Calculated properties

compound	symmetry	theory	formation energy per atom [eV atom⁻¹]
Hf2TaPt6	Cmcm	r2SCAN	-1.02
ordered Cu$_3$Ge$_{0.5}$Si$_{0.5}$	Fm$\bar{3}$m, #225	r2SCAN	0.00
Ta$_5$Ti$_3$	P$\bar{4}$m2, #115	r2SCAN	0.06
InZnHgAgS$_4$	I$\bar{4}$, #82	r2SCAN	-0.57
NbInLaLiN$_4$	I$\bar{4}$, #82	r2SCAN	-0.94
ZnMgGeO$_4$	Imma, #74	HSE06	-2.01
Li2HfMoO6	R3	r2SCAN+U	-2.65
Li2Ca6Sc4O11	R-3m	PBEsol	-2.84
Al$_2$CaSi$_2$As$_2$	R$\bar{3}$m, #166	r2SCAN	-0.60
VCrAlB2	Cmcm	r2SCAN	-0.52
Sm2Zr3O9	P-1	r2SCAN	-3.76
Li6Hf2Zr5TiNi8In6Pb2	Cm	HSE06	-0.33
GeSiB$_{38}$As$_{38}$	P3, #143	HSE06	-0.09
ReAlO$_4$	Cmmm, #65	r2SCAN	-2.35
MoNb$_2$O$_8$	P2$_1$/c, #14	r2SCAN+rVV10	-2.58
LiBiI4	P2/m	r2SCAN+D4	-0.80
Al$_2$BaSb$_4$	C2/m, #12	r2SCAN+rVV10	-0.41
NbBa$_2$TlO$_6$	R$\bar{3}$m, #166	HSE06	-2.31
PdCoFe$_4$	P3m1, #156	r2SCAN	-0.05
Mn$_4$CaO$_5$	I$\bar{4}$, #82	r2SCAN+U	-2.19
Sn5Te4Se	I4/m	r2SCAN+rVV10	-0.30
Nb$_2$SiTe$_4$	P2$_1$/c, #14	rev-vdW-DF2	-0.48
CsSr2LaNi8P8	P4/nmm	PBEsol	-0.82
Mo$_2$TiGe	Fm$\bar{3}$m, #225	PBEsol	-0.04